Relaxed structures from a DFT study of Ni on Al's site at the threading screw (c-type) dislocation in AlN (P63mc)

They can include metastable forms and reference structures, such as a clean host or a free molecule. Learned potentials proposed many of the starting structures, and made any amorphous part.

The defect in the dipole's cell (Al335N336Ni, charge +1), relaxed in r2SCAN:
672
Lattice="17.0646 -18.8737 2.4891 20.2065 18.8737 -2.4891 0 0 9.9566" pbc="T T T"
N 26.643 11.682 -1.414
N 17.358 11.702 -1.315
N 15.782 14.416 -1.29
N 20.45 11.699 -1.194
N 23.549 11.695 -1.229
N 18.884 14.418 -1.074
Al 14.23 9.893 -1.016
N 21.995 14.406 -1.036
Al 26.671 9.88 -0.872
Al 15.802 7.223 -0.821
Al 17.346 9.895 -0.759
Al 15.776 12.577 -0.817
N 20.425 17.112 -0.777
Al 25.115 7.192 -0.749
Al 23.561 9.889 -0.687
Al 25.118 12.579 -0.67
Al 17.35 4.503 -0.558
Al 18.9 7.193 -0.646
Al 22.008 7.192 -0.622
Al 20.452 9.89 -0.647
Al 18.893 12.59 -0.606
Al 22.006 12.585 -0.564
Al 20.454 4.498 -0.47
Al 23.566 4.498 -0.527
Al 17.321 15.289 -0.475
Al 20.445 15.279 -0.371
Al 18.907 1.808 -0.236
Al 22.013 1.809 -0.233
N 34.31 1.781 -0.228
N 4.906 4.509 -0.102
Al 1.785 0.885 0.103
Al 4.888 0.885 0.098
N 30.998 1.698 0.139
N 7.976 4.617 0.099
Al 14.126 -0.925 0.199
Al 35.926 0.876 0.159
N 9.331 2.075 0.173
N 32.796 4.471 0.225
Ni 29.423 -1.225 0.341
Al 26.551 -0.854 0.253
Al 7.935 0.931 0.253
Al 32.723 0.872 0.291
N 9.598 7.212 0.404
Al 15.774 -3.582 0.493
Al 25.089 -3.577 0.514
Al 6.449 3.599 0.485
N 11.159 9.901 0.548
N 11.068 -4.502 0.603
N 11.159 4.505 0.59
N 29.769 -4.486 0.694
Al 11.063 1.5 0.672
N 29.689 4.498 0.667
Al 12.67 -3.529 0.825
Al 7.978 6.352 0.81
N 12.711 7.207 0.763
Al 26.612 -6.325 0.895
Al 28.101 -3.678 0.95
Al 31.27 3.532 0.918
Al 9.446 3.772 0.884
N 28.186 7.191 0.879
N 14.261 9.903 0.886
N 12.875 1.96 1.039
N 26.633 9.877 1.028
N 7.975 -4.486 1.06
N 26.62 4.493 1.117
N 14.285 4.553 1.097
N 15.819 7.211 1.08
N 25.083 7.188 1.148
N 17.362 9.903 1.14
N 15.809 12.607 1.079
Al 11.133 -6.285 1.182
N 9.557 -1.737 1.226
Al 11.118 6.304 1.169
N 23.542 9.896 1.213
N 25.09 12.596 1.233
Al 9.574 -8.992 1.322
Al 29.731 -6.292 1.276
N 28.164 1.784 1.288
N 17.352 4.472 1.343
Al 29.776 6.285 1.279
N 18.904 7.183 1.255
N 21.998 7.183 1.28
Al 12.674 8.997 1.322
N 20.451 9.896 1.253
N 18.904 12.611 1.292
N 21.996 12.604 1.336
N 4.895 -4.474 1.354
N 31.207 -1.676 1.399
N 20.45 4.471 1.432
N 23.549 4.471 1.375
N 17.351 15.323 1.417
Al 9.565 -3.619 1.515
N 6.421 -1.773 1.534
Al 28.222 8.983 1.468
Al 14.227 11.682 1.486
N 20.447 15.307 1.527
Al 8.017 -6.3 1.555
N 15.778 1.747 1.577
N 25.101 1.757 1.552
Al 12.706 3.679 1.559
Al 28.205 3.652 1.591
Al 14.238 6.342 1.577
Al 26.659 6.303 1.638
Al 15.789 9.003 1.627
Al 31.246 -3.615 1.652
N 3.336 -1.768 1.679
N 34.346 -1.73 1.666
Al 29.673 0.801 1.734
N 18.893 1.765 1.666
N 22.006 1.765 1.671
Al 25.106 8.984 1.72
Al 26.653 11.652 1.669
Al 17.338 6.294 1.814
Al 18.896 8.986 1.804
Al 22.003 8.987 1.837
Al 17.345 11.682 1.76
Al 23.555 11.683 1.849
Al 15.792 14.36 1.772
Al 6.466 -3.608 1.921
Al 15.777 3.604 1.914
Al 20.448 6.29 1.912
Al 23.556 6.291 1.858
Al 20.449 11.684 1.882
N 17.318 -0.933 1.989
N 20.452 -0.926 1.977
N 23.59 -0.928 2.014
N 1.782 0.925 2.004
N 4.891 0.931 2.003
Al 25.114 3.601 1.95
Al 18.892 14.38 2.001
Al 22.002 14.378 2.041
Al 3.353 -3.599 2.085
N 29.97 -1.103 2.122
N 14.105 -0.978 2.119
N 7.939 0.943 2.118
N 35.927 0.934 2.056
Al 18.89 3.598 2.072
Al 22.002 3.597 2.083
Al 7.877 -0.884 2.228
N 26.744 -0.937 2.152
Al 10.669 -0.717 2.205
Al 14.144 0.944 2.186
Al 26.608 0.901 2.238
N 32.749 1.012 2.204
N 18.853 -14.38 2.341
N 18.885 -3.612 2.257
N 22.009 -3.608 2.272
Al 4.886 -0.91 2.344
Al 17.326 0.908 2.333
Al 20.445 17.069 2.3
N 15.721 -14.39 2.439
N 20.438 -6.292 2.438
N 15.76 -3.62 2.389
N 25.136 -3.601 2.416
Al 1.788 -0.908 2.39
Al 35.944 -0.904 2.402
Al 32.824 -0.847 2.363
Al 20.445 0.909 2.363
Al 23.556 0.914 2.353
N 10.971 1 2.434
N 6.468 3.624 2.391
N 17.305 -11.694 2.521
N 20.421 -11.678 2.489
N 18.873 -8.99 2.522
N 17.322 -6.302 2.492
N 23.559 -6.288 2.536
N 23.522 -11.64 2.608
N 15.762 -9.009 2.636
N 21.984 -8.971 2.555
N 14.186 -11.694 2.7
N 25.107 -8.98 2.738
N 14.21 -6.341 2.692
N 12.641 -3.682 2.73
Al 15.752 -1.77 2.726
Al 18.887 -1.781 2.66
Al 22.014 -1.778 2.674
Al 3.345 1.783 2.684
N 9.551 3.699 2.743
N 8.024 6.33 2.71
N 26.671 -6.29 2.795
N 28.242 -3.606 2.843
Al 25.16 -1.767 2.784
Al 6.429 1.787 2.78
Al 34.399 1.792 2.823
N 31.276 3.679 2.805
Al 17.304 -15.298 2.889
Al 20.413 -15.294 2.863
N 12.641 -8.996 2.89
Al 20.443 -4.473 2.909
Al 18.871 -12.597 3.039
N 11.073 -11.687 3.001
Al 17.336 -4.479 2.965
Al 23.557 -4.467 2.992
Al 9.491 1.852 3.049
Al 4.903 4.488 2.973
Al 14.19 -15.309 3.063
Al 15.765 -12.602 3.143
Al 21.969 -12.583 3.084
Al 17.332 -9.901 3.148
Al 20.429 -9.884 3.11
Al 18.886 -7.183 3.07
Al 21.985 -7.169 3.097
N 11.085 -6.303 3.083
Al 28.41 -1.773 3.072
N 11.16 6.281 3.07
Al 23.518 -9.862 3.225
N 9.534 -8.992 3.22
Al 15.792 -7.208 3.194
N 29.788 -6.269 3.179
Al 14.247 -4.539 3.176
Al 7.975 4.525 3.23
N 29.74 6.304 3.181
N 12.712 8.975 3.223
Al 14.226 -9.899 3.329
Al 25.085 -7.179 3.277
Al 26.639 -4.477 3.272
Al 12.73 -1.958 3.315
Al 32.881 4.53 3.276
Al 12.659 -12.601 3.389
N 9.423 -3.724 3.385
Al 31.384 1.94 3.355
N 28.193 8.989 3.368
N 14.273 11.67 3.384
Al 26.635 -9.873 3.477
Al 12.681 -7.203 3.479
N 7.956 -6.33 3.456
N 31.333 -3.518 3.544
N 12.675 3.526 3.457
N 28.119 3.713 3.453
N 14.253 6.274 3.472
N 26.619 6.317 3.539
Al 9.565 7.194 3.474
N 15.813 8.976 3.526
Al 11.123 -9.897 3.626
Al 28.191 -7.182 3.59
N 29.66 1.161 3.606
N 25.084 8.99 3.62
Al 11.124 9.887 3.628
N 26.634 11.671 3.57
Al 11.103 -4.512 3.668
Al 11.075 4.497 3.687
N 17.354 6.268 3.713
N 18.91 8.974 3.704
N 22 8.983 3.739
N 17.374 11.673 3.656
N 23.548 11.699 3.75
N 15.849 14.353 3.658
Al 9.568 -7.207 3.84
Al 29.738 -4.507 3.786
N 6.425 -3.576 3.831
N 10.964 -1.375 3.799
N 15.793 3.563 3.805
Al 29.771 4.527 3.762
N 20.451 6.271 3.811
N 23.541 6.275 3.76
N 20.457 11.691 3.783
N 25.089 3.573 3.856
Al 12.664 7.188 3.852
N 18.91 14.397 3.9
N 22.004 14.406 3.943
N 3.335 -3.571 3.985
N 18.895 3.571 3.97
N 21.994 3.571 3.982
Al 28.219 7.204 3.951
Al 14.229 9.874 3.967
N 7.899 -0.868 4.074
N 14.137 0.866 4.101
N 26.572 0.865 4.088
Al 28.029 1.985 4.132
Al 26.663 9.878 4.111
Al 7.967 -4.593 4.176
Al 9.286 -2.053 4.208
N 4.873 -0.876 4.244
N 32.82 -0.834 4.237
N 17.322 0.876 4.226
Al 14.204 4.487 4.151
Al 26.632 4.569 4.233
Al 15.781 7.186 4.157
Al 25.098 7.211 4.233
Al 17.346 9.872 4.219
Al 15.802 12.543 4.16
N 20.451 17.106 4.202
N 1.784 -0.878 4.29
N 35.95 -0.872 4.298
N 20.443 0.88 4.261
N 23.545 0.882 4.25
Al 12.477 1.768 4.261
Al 18.891 7.183 4.331
Al 20.45 9.884 4.331
Al 23.555 9.894 4.292
Al 25.118 12.583 4.309
Al 4.899 -4.502 4.431
Al 17.322 4.49 4.418
Al 22 7.191 4.358
Al 18.902 12.574 4.371
Al 22.007 12.585 4.415
Al 31.346 -1.902 4.502
Al 20.442 4.494 4.508
Al 23.552 4.499 4.451
Al 17.352 15.253 4.499
N 15.818 -1.825 4.622
N 18.913 -1.809 4.559
N 22.04 -1.805 4.573
N 3.371 1.809 4.585
Al 15.719 1.801 4.598
Al 20.456 15.274 4.607
Al 6.428 -1.807 4.67
N 25.211 -1.802 4.68
Al 34.394 -1.803 4.729
N 6.51 1.81 4.681
Al 18.875 1.804 4.735
Al 25.101 1.813 4.679
N 34.444 1.824 4.716
N 17.302 -15.262 4.789
N 20.419 -15.261 4.764
N 20.461 -4.493 4.81
Al 3.342 -1.807 4.764
Al 21.995 1.807 4.752
N 18.874 -12.578 4.94
N 17.344 -4.507 4.865
N 23.595 -4.487 4.897
N 9.691 1.858 4.906
N 4.933 4.499 4.876
N 14.186 -15.25 4.958
N 15.757 -12.576 5.043
N 21.985 -12.567 4.985
N 17.33 -9.897 5.048
N 20.439 -9.88 5.011
N 18.893 -7.192 4.971
N 22.008 -7.179 4.998
N 28.574 -1.73 5.048
Al 20.466 -0.884 5.05
N 23.548 -9.868 5.124
N 15.792 -7.23 5.094
N 14.273 -4.615 5.073
N 12.919 -2.073 5.147
Al 17.362 -0.884 5.059
Al 23.597 -0.879 5.072
Al 26.799 -0.883 5.149
Al 1.817 0.886 5.082
Al 4.93 0.882 5.087
Al 35.997 0.888 5.136
N 8.054 4.517 5.12
Al 17.304 -17.089 5.196
N 14.209 -9.884 5.229
N 25.125 -7.188 5.174
N 26.722 -4.49 5.16
Al 14.316 -0.929 5.224
Al 8.123 0.925 5.184
N 31.552 2.065 5.163
N 32.89 4.593 5.178
N 12.647 -12.55 5.282
Al 18.902 -3.577 5.335
Al 22.012 -3.574 5.348
Al 32.954 0.936 5.349
Al 18.869 -14.394 5.419
N 26.672 -9.883 5.376
N 12.652 -7.206 5.382
N 9.611 7.195 5.372
Al 15.769 -14.389 5.518
N 11.092 -9.888 5.526
N 28.243 -7.196 5.488
Al 20.443 -6.273 5.516
Al 15.801 -3.596 5.454
Al 25.126 -3.568 5.509
Al 6.475 3.581 5.479
N 11.158 9.881 5.526
Al 17.331 -11.695 5.599
Al 20.425 -11.685 5.566
Al 18.886 -8.984 5.598
Al 21.98 -8.971 5.634
Al 17.346 -6.286 5.565
Al 23.548 -6.271 5.614
N 11.091 -4.5 5.568
Al 11.188 -1.498 5.65
Al 29.88 1.383 5.56
N 11.18 4.501 5.581
Al 23.514 -11.666 5.694
Al 15.796 -9.004 5.715
N 9.539 -7.199 5.741
N 29.85 -4.523 5.667
N 29.756 4.511 5.664
N 12.708 7.191 5.749
Al 14.231 -11.678 5.774
Al 25.085 -8.981 5.814
Al 14.272 -6.348 5.785
Al 9.579 3.529 5.805
Al 8.017 6.294 5.781
Al 26.649 -6.286 5.863
Al 12.805 -3.769 5.859
Al 28.244 -3.575 5.857
N 28.192 7.205 5.852
N 14.262 9.885 5.866
Al 12.68 -8.993 5.967
N 9.374 -1.956 6.021
N 28.1 1.927 5.967
Al 31.429 3.722 5.969
N 14.273 4.486 6.034
N 26.645 9.9 6.011
Al 11.126 -11.675 6.086
Al 11.132 -6.299 6.147
N 7.964 -4.549 6.08
N 26.632 4.534 6.134
N 15.814 7.189 6.053
N 25.088 7.204 6.133
N 17.369 9.879 6.118
N 15.84 12.551 6.059
N 12.691 1.739 6.198
Al 11.115 6.282 6.159
N 18.907 7.178 6.233
N 20.456 9.893 6.232
N 23.546 9.903 6.193
N 25.102 12.609 6.209
Al 9.575 -8.99 6.298
Al 29.743 -6.305 6.275
N 4.896 -4.468 6.332
N 31.411 -1.861 6.336
N 17.352 4.476 6.321
Al 29.782 6.305 6.253
N 22.001 7.184 6.259
Al 12.675 8.983 6.302
N 18.914 12.597 6.273
N 22.004 12.606 6.315
N 20.455 4.472 6.409
N 23.556 4.471 6.352
Al 28.229 8.997 6.446
N 17.367 15.288 6.402
Al 9.544 -3.676 6.54
N 15.826 1.774 6.502
Al 12.684 3.619 6.49
Al 28.215 3.636 6.547
Al 14.233 6.298 6.532
Al 14.232 11.669 6.456
N 20.456 15.304 6.506
Al 8.011 -6.338 6.557
Al 31.335 -3.704 6.644
N 34.425 -1.776 6.625
N 6.472 -1.744 6.567
N 18.908 1.77 6.637
N 25.147 1.75 6.577
Al 26.667 6.329 6.63
Al 15.789 8.986 6.601
Al 26.676 11.687 6.647
N 3.356 -1.764 6.666
N 22.017 1.769 6.652
Al 25.113 9 6.701
Al 17.359 11.657 6.741
Al 29.905 -0.955 6.835
Al 17.34 6.293 6.792
Al 23.562 6.293 6.835
Al 18.902 8.979 6.784
Al 22.009 8.988 6.816
Al 23.566 11.691 6.826
Al 15.827 14.294 6.765
Al 6.473 -3.602 6.901
Al 15.784 3.608 6.891
Al 25.126 3.605 6.929
Al 20.452 6.29 6.89
Al 20.458 11.682 6.861
N 17.358 -0.931 6.965
N 20.463 -0.924 6.951
N 23.58 -0.928 6.969
N 1.811 0.925 6.984
N 4.936 0.933 6.982
N 35.977 0.925 7.038
Al 18.896 3.6 7.046
Al 18.905 14.37 6.979
Al 22.013 14.381 7.019
N 17.322 -17.061 7.095
Al 3.36 -3.597 7.068
N 26.756 -0.985 7.061
N 14.311 -0.942 7.089
N 8.146 0.979 7.105
Al 22.009 3.6 7.062
N 18.895 -3.612 7.236
N 22.009 -3.61 7.248
Al 8.107 -0.943 7.171
Al 11.578 0.722 7.179
N 30.013 0.761 7.239
Al 14.37 0.885 7.198
Al 26.777 0.943 7.157
N 32.93 0.895 7.215
N 18.875 -14.376 7.32
Al 4.925 -0.907 7.327
Al 32.903 -0.939 7.32
Al 17.362 0.91 7.306
Al 20.458 0.91 7.338
Al 23.576 0.913 7.318
Al 20.445 17.069 7.277
N 15.761 -14.367 7.417
N 20.442 -6.296 7.416
N 15.782 -3.622 7.361
N 25.123 -3.614 7.407
N 11.281 -0.995 7.409
Al 1.807 -0.908 7.371
Al 35.97 -0.913 7.381
N 6.489 3.62 7.375
N 17.32 -11.685 7.5
N 20.434 -11.683 7.468
N 18.88 -8.991 7.5
N 21.991 -8.984 7.534
N 17.331 -6.303 7.468
N 23.556 -6.298 7.514
N 23.545 -11.676 7.591
N 15.772 -8.996 7.616
Al 18.905 -1.781 7.642
Al 22.009 -1.778 7.647
N 14.214 -11.654 7.676
N 25.103 -9.005 7.711
N 14.226 -6.326 7.686
N 28.186 -3.767 7.72
N 12.698 -3.696 7.719
Al 15.821 -1.786 7.747
Al 25.106 -1.759 7.726
Al 3.371 1.783 7.66
Al 6.5 1.77 7.715
N 9.607 3.683 7.711
N 8.036 6.34 7.673
Al 20.433 -15.294 7.841
N 26.65 -6.357 7.754
Al 34.438 1.771 7.826
Al 17.329 -15.292 7.869
N 12.647 -8.982 7.868
Al 17.347 -4.485 7.94
Al 20.446 -4.478 7.888
N 31.308 3.567 7.851
Al 14.232 -15.276 8.027
Al 18.881 -12.595 8.019
N 11.09 -11.663 7.989
Al 18.89 -7.185 8.049
N 11.09 -6.276 8.048
Al 23.542 -4.478 7.976
Al 12.759 -1.85 8.023
Al 4.914 4.48 7.954
Al 15.781 -12.587 8.121
Al 21.979 -12.595 8.066
Al 17.338 -9.895 8.128
Al 20.432 -9.889 8.089
Al 21.984 -7.18 8.076
Al 31.282 1.69 8.085
N 11.163 6.303 8.061
Al 23.524 -9.89 8.201
N 9.54 -8.97 8.2
Al 15.802 -7.201 8.182
N 29.778 -6.303 8.173
Al 26.6 -4.569 8.226
Al 14.275 -4.522 8.204
Al 27.973 -2.026 8.196
Al 8.002 4.538 8.159
N 29.737 6.256 8.153
N 12.714 8.991 8.201
Al 14.237 -9.876 8.311
Al 25.069 -7.213 8.252
Al 9.519 1.959 8.297
Al 32.886 4.469 8.291
N 28.197 8.974 8.347
Al 12.7 -12.542 8.377
N 9.574 -3.522 8.439
N 12.825 3.726 8.36
N 14.293 6.332 8.433
N 14.263 11.69 8.355
Al 26.633 -9.893 8.453
Al 12.684 -7.189 8.453
N 7.996 -6.271 8.453
N 31.413 -3.739 8.515
N 29.716 -1.532 8.532
N 28.193 3.491 8.466
N 26.649 6.272 8.527
Al 9.566 7.198 8.458
N 15.82 9.003 8.501
Al 11.126 -9.878 8.608
Al 28.18 -7.206 8.572
Al 11.146 4.512 8.646
N 25.095 8.981 8.599
Al 11.122 9.886 8.605
Al 11.174 -4.494 8.665
Al 29.717 -4.516 8.744
Al 29.79 4.466 8.732
N 17.364 6.281 8.695
N 23.55 6.272 8.735
N 18.909 8.986 8.685
N 22.002 8.985 8.717
Al 9.585 -7.186 8.831
N 6.454 -3.56 8.792
N 11.284 1.378 8.777
N 15.823 3.578 8.801
N 25.097 3.566 8.823
N 20.457 6.276 8.79
Al 12.681 7.206 8.818
N 18.912 3.574 8.946
Al 28.231 7.185 8.938
N 3.351 -3.569 8.967
N 14.348 0.869 9.046
N 22.005 3.574 8.961
Al 8.045 -4.485 9.134
N 8.11 -0.864 9.087
N 26.694 0.854 9.085
Al 14.283 4.594 9.149
Al 31.322 -2.024 9.226
Al 9.771 -1.767 9.248
N 32.809 -0.96 9.217
N 4.922 -0.875 9.22
N 17.374 0.877 9.206
N 20.461 0.88 9.238
N 23.562 0.877 9.214
Al 12.963 2.054 9.183
Al 26.675 4.495 9.186
N 1.792 -0.88 9.27
N 35.938 -0.886 9.282
Al 4.927 -4.489 9.407
Al 28.229 1.823 9.377
N 18.878 -1.809 9.544
N 21.992 -1.807 9.55
Al 6.528 -1.799 9.586
N 15.738 -1.81 9.65
N 25.067 -1.8 9.63
N 3.335 1.81 9.559
N 6.431 1.826 9.612
Al 15.821 1.808 9.637
Al 25.133 1.812 9.603
N 20.431 -15.261 9.742
Al 3.369 -1.803 9.734
Al 34.386 -1.827 9.715
N 17.314 -15.264 9.77
N 17.315 -4.5 9.844
N 20.441 -4.495 9.789
N 14.198 -15.272 9.931
N 18.874 -12.577 9.919
N 23.56 -4.499 9.876
N 12.556 -1.858 9.881
N 15.756 -12.58 10.022
N 21.988 -12.574 9.966
N 17.32 -9.891 10.029
N 20.434 -9.882 9.99
N 18.879 -7.19 9.951
N 21.994 -7.184 9.976
N 27.829 -2.078 10.003
Al 17.32 -0.881 10.05
Al 20.434 -0.883 10.032
N 23.541 -9.876 10.1
N 15.765 -7.204 10.08
N 26.638 -4.587 10.129
N 14.193 -4.518 10.095
Al 23.522 -0.872 10.064
Al 17.325 -17.092 10.179
N 14.2 -9.891 10.212
N 25.098 -7.217 10.153
N 12.644 -12.592 10.279
Al 18.882 -3.578 10.314
Al 21.989 -3.576 10.328
Al 18.876 -14.394 10.397
N 26.667 -9.884 10.355
N 12.636 -7.202 10.352
Al 15.769 -14.396 10.492
Al 20.426 -11.687 10.545
N 11.089 -9.9 10.507
N 28.225 -7.202 10.474
Al 17.331 -6.281 10.549
Al 20.432 -6.274 10.495
Al 17.326 -11.694 10.577
Al 18.879 -8.983 10.578
Al 21.976 -8.974 10.611
Al 23.534 -6.278 10.591
Al 23.517 -11.67 10.665
Al 15.781 -8.994 10.695
N 9.541 -7.196 10.728
Al 14.225 -11.692 10.759
Al 25.074 -8.994 10.794
Al 14.229 -6.297 10.758
Al 12.674 -8.991 10.946
Al 11.12 -11.696 11.061
N 17.271 -17.072 12.081
